Calculated properties

formula, symmetry, case, theory, average outward breathing displacement of the defect's nearest neighbours [Å], maximum host-atom displacement [Å]
ordered In₀.₈Ga₀.₂As₀.₂Sb₀.₈, "Imm2, orthorhombic", "neutral V_Sb center (site 2 of 4), 30-atom supercell", r²SCAN, -0.224, 1.168